DFT results

[PBEsol on HSE06 geometries] baddeleyite-type hafnium dioxide, oxygen vacancy defect neighboring an oxygen vacancy defect (VO–VO), charge +1, spin 1/2, on the O site with 4 Hf at a mean 2.20 Å and the O site with 3 Hf at a mean 2.08 Å, about C1 symmetry, nucleus: O with 3 Hf at 2.05 to 2.10 Å, 3.64 Å from the atom with the most spin: isotropic part of the ¹⁷O hyperfine tensor = -6.13 MHz, anisotropic ¹⁷O hyperfine coupling constant b (A∥ = a + 2b) = -2.33 MHz, ¹⁷O quadrupole coupling constant = 0.81 MHz, local spin population from Voronoi analysis = 0.034 electrons